Task: estimate the DFT (LDA) result for Ta₂NbN₃ (010) (space group Ima2, orthorhombic) (8.9 Å thin film).
Answer: work function 4.78 eV

Task: estimate the DFT (PBEsol) result for Sb-site Pb in anti-Th3P4-type La₄Sb₃ (substitution level 1/12).
Answer: density of states within about 0.4 eV of the Fermi level 0.899 states/eV per atom

Q: What does DFT (r2SCAN) give for a neutral Sc vacancy (site 1 of 2) in Sc₂AlN₃ (space group P2₁/m, monoclinic) (24-atom simulation cell) (remark: doubtful: the moment doesn't fit the electron count, so bands are partly filled on this k-mesh)?
A: The net spin moment of the cell is 1.66 μB and the largest spin moment on one atom is 0.258 μB.

Task: estimate the DFT (r2SCAN) result for NbTiN₂ (10-10) (space group P-3m1, trigonal) (5.0 Å thin film).
Answer: density of states within about 0.2 eV of the Fermi level 0.601 states/eV per atom

Q: What does vdW-DF-cx give for O-site P (site 1 of 3) in Ta₂O₅ (space group Cmmm, orthorhombic) (20% P doping)?
A: The net spin moment of the cell is 0.915 μB and the largest spin moment on one atom is 0.312 μB.

Task: estimate the DFT (r2SCAN) result for VCoSi (010) (space group Pnma, orthorhombic) (5.3 Å thin film).
Answer: work function 4.75 eV

Q: What does PBE+D3 give for the (10-10) surface of SnGe (space group P63/mmc) (13.3 Å film) (remark: doubtful)?
A: The density of states within about 0.2 eV of the Fermi level is 0.450 states/eV per atom.

Q: What does DFT (PBEsol) give for Al-site In in B1 AlN (substitution level 1/16)?
A: The substitution energy is 4.86 eV.

Q: What does B3LYP give for YInSc₂Ga₂N₆ (space group C2, monoclinic)?
A: The calculated band gap is 3.23 eV.

Task: estimate the DFT (PBEsol) result for hcp Pb (space group P63/mmc).
Answer: density of states within about 0.2 eV of the Fermi level 0.541 states/eV per atom

Q: What does DFT (PBEsol) give for LaN₃O₆ (space group R3m, rhombohedral)?
A: The calculated widest gap near the Fermi level is 2.172 eV and the calculated gap between filled and empty levels is 2.172 eV.

Q: What does DFT (r2SCAN) give for the (001) surface of B20 RhGe (space group P213) (7.3 Å film)?
A: The work function is 4.57 eV.

Q: What does DFT (PBEsol) give for Li2In5Ag (space group I4/mmm)?
A: The bulk modulus is 48 GPa.

Q: What does LAK give for ordered Ba₀.₅Ca₀.₅Pd₂As₂ (space group I4/mmm, tetragonal) (remark: doubtful: it includes the strain energy of another functional's geometry)?
A: The energy of formation is -0.70 eV/atom.

Task: estimate the hybrid DFT (HSE06) result for zinc-blende AlAs (remark: doubtful: the step to a band edge, which was taken from another method's bands, may not hold here).
Answer: calculated widest gap near the Fermi level 2.467 eV and calculated gap between filled and empty levels 2.467 eV
Experiment gives it a band gap of 2.16 eV (approximate).

Q: What does MACE-MPA-0 (machine-learned potential) give for In₂Ga₃N₂As₃ (100) (space group Imm2, orthorhombic) (5.8 Å thin film)?
A: The surface energy is 0.55 J/m2.